When a (311) slab of cubic intermetallic V2MoRu in Fm-3m is calculated with r2SCAN+rVV10, the electron work function is 3.98 eV.
We ran r2SCAN meta-GGA on the (130) surface of HfZr2CN2 in Immm and found that its electron work function is 2.42 eV.
We ran r2SCAN meta-GGA on the (100) surface of Zr3Cu4Sn4 in I-42m and found that its electron work function is 4.21 eV.
We ran r2SCAN meta-GGA on a (131) slab of orthorhombic intermetallic CaPd4Al in Cmmm and found that its electron work function is 4.16 eV.
We ran r2SCAN meta-GGA on a (101) slab of orthorhombic nickel germanide NiGe2 in Pnnm (treated as non-magnetic) and found that its electron work function is 4.58 eV.
We ran r2SCAN+rVV10 on a (10-12) slab of hexagonal strontium calcium arsenide Sr2Ca3As3 in P63/mcm and found that its electron work function is 2.85 eV.
When a (100) slab of orthorhombic intermetallic MnSn in Pnma is calculated with r2SCAN meta-GGA, the electron work function is 4.45 eV.
We ran r2SCAN+rVV10 on the (20-21) surface of Zr2S in P63/mmc and found that its electron work function is 4.07 eV.
We ran r2SCAN+rVV10 on a (100) slab of tetragonal zirconium arsenide Zr2As in P4/nmm and found that its electron work function is 3.65 eV.
When a (001) slab of triclinic MgSiTe3 in P-1 is calculated with r2SCAN+rVV10, the electron work function is 5.94 eV.
We ran r2SCAN meta-GGA on a (02-21) slab of rhombohedral intermetallic ScTi2Tc4 in R-3m and found that its electron work function is 3.59 eV.
When a (10-1) slab of monoclinic lanthanum tantalum oxide LaTa2O6 in C2/m is calculated with r2SCAN meta-GGA, the electron work function is 2.07 eV.